HfO2 (amorphous, 6.7 surface F per nm²), MoCl5 adsorbed on a full inhibitor layer of (dimethylamino)trimethylsilane (bound by SiMe3(NMe2) + F* → C2H6N* + SiC3H9F; 2.5 per nm²), 1.19 nm² slab cell, gas phase at 10 Pa; transition-state theory on optB88-vdW//r2SCAN+rVV10 (remark: not checked against measurements; one patch of a glass that a learned potential made; the slab has a lower form; with estimated vibrations); log10 θ_eq of the intact molecule at 400 °C, neglecting reactions: -5.5
bare Cu(111), reaction C4H7O2* + H2O → nPrCOOH + OH* at a full inhibitor layer of butanoic acid (bound by nPrCOOH → C4H7O2* + ½ H2; 6.1 per nm²), 1.48 nm² cell; rev-vdW-DF2//r2SCAN+rVV10 (remark: r2SCAN+rVV10 missed its lab check on layers' densities and losses); energy of the adsorbed products relative to the separated reactants: -0.04 eV; overall energy change of reaction from isolated reactants to isolated products: 0.73 eV; annealed-surface reaction energy, separated reactants to separated products: 0.22 eV; energy cost of desorbing the volatile by-product: 0.77 eV